First-principles data

With DFT (PBEsol), we obtain for Pb6SbSnS8 (space group P1) (middle pair) a lattice parameter a of 8.303 Å, a b-axis lattice constant of 8.300 Å, a cell length c of 11.72 Å and a minimum Sb–Sb separation of 5.868 Å.
With DFT (r2SCAN), we obtain for Re substituting for W in WGe2 (space group I4/mmm) (1 in 9) a lattice parameter a of 3.317 Å, a cell length c of 8.190 Å, an average bond length at the dopant site (10 nearest neighbors) of 2.713 Å and a relative change in mean atomic volume of -0.281 %.